Q: What does PET-MAD-S 1.6 (machine-learned potential) give for Ta5Zn3 in I4/mcm?
A: The shear modulus (Hill average) is 71.71 GPa, the Young's modulus (Hill average) is 188.1 GPa, the elastic constant C11 is 280.1 GPa, the elastic constant C12 is 117.5 GPa, the elastic constant C13 is 103.5 GPa and the elastic constant C33 is 289.1 GPa.

Q: What does DFT (LDA) give for Cd1 Hg4 Te5 in I-4, No. 82?
A: The shear modulus (Hill average) is 16.41 GPa, the Young's modulus (Hill average) is 44.87 GPa, the elastic constant C11 is 73.83 GPa, the elastic constant C12 is 44.80 GPa, the elastic constant C13 is 49.95 GPa and the elastic constant C33 is 68.28 GPa.
In the lab, Hg0.8Cd0.2Te (alloy, F-43m) shows a Young's modulus of 48.1 GPa (single crystal, (111) face, Bridgman-grown).

Task: estimate the PET-OMAD-S (machine-learned potential) result for C2 N4 Ti3 Zr3 in Pmm2, No. 25.
Answer: shear modulus (Hill average) 155.7 GPa, Young's modulus (Hill average) 384.4 GPa, Poisson's ratio (Hill average) 0.234, longitudinal speed of sound in a polycrystal 8.408 km/s, transverse speed of sound in a polycrystal 4.954 km/s and elastic Debye temperature 738.4 K

Task: estimate the PET-OMAD-S (machine-learned potential) result for Ir1 Li1 Nb1 Tl1 in F-43m, No. 216.
Answer: shear modulus (Hill average) 44.65 GPa, Young's modulus (Hill average) 122.4 GPa, elastic constant C11 187.7 GPa, elastic constant C12 142.4 GPa, elastic constant C44 70.19 GPa and Poisson's ratio (Hill average) 0.370